First-principles data

Within r2SCAN+rVV10 with HSE06 band edges, Pmc21 AlGaN2(100) [wurtzite (11-20)] on Cmcm InPO4(011) is found to have a valence band offset ΔEv (positive if lower in the substrate) of 1.18 eV and a conduction band offset ΔEc (positive if lower in the substrate) of 1.04 eV. Within r2SCAN+rVV10 with HSE06 band edges, the tetragonal AlInP₂(100) [zincblende (110)]/orthorhombic Ag₂GeS₃(100) interface is found to have a valence band offset ΔEv (positive if lower in the substrate) of 0.544 eV and a conduction band offset ΔEc (positive if lower in the substrate) of 1.11 eV.